Computed values

We ran r2SCAN on PmTb3N4 (space group P2/c) and found that its effective electron mass in the b direction is 0.16 mₑ, its electron effective mass along [101] is 0.16 mₑ and its electron effective mass along [10−1] is 0.19 mₑ.
When C12H8N6O2S (space group C2/c) is calculated with r²SCAN+rVV10, the unsigned quadrupole coupling constant (QCC) of S is 13.0 MHz and the highest NQR transition frequency for S is 6.82 MHz.